the study of adsorption in HSE06+D4 (starting from r2SCAN's structures) predicts that an ordered W0.875Mo0.125(110) slab (space group Im-3m) has an E_ads of CO (HSE06+D4) of -2.38 eV.